Simulation summary

Ba₂PdHfO₆(210) slab (space group Fm3̄m) by r2SCAN+rVV10 → surface energy γ 1.81 J/m2
Mg₈TcCd₈Sn₁₅As₃₂(100) slab (space group P4̄) by r2SCAN+rVV10 → surface energy γ 0.82 J/m2
NbRh3 (space group Pm-3m), (221) surface by r2SCAN → surface energy γ 2.74 J/m2
LiMg₂AlO₄(110) slab (space group Pmc2₁) by r2SCAN → surface energy γ 1.50 J/m2
ZnAu2SiS4 (space group P-42c), (314) surface by r2SCAN+rVV10 (remark: perhaps lowered by a distortion) → surface energy γ 0.39 J/m2
Zr₃O₃N₂(010) slab (space group P1̄) by r2SCAN → surface energy γ 1.30 J/m2
MoGaAl(118) slab (space group I4₁md) by r2SCAN → surface energy γ 2.10 J/m2
AlCr₂VO₆(011̄5) slab (space group R3) by r2SCAN → surface energy γ 1.80 J/m2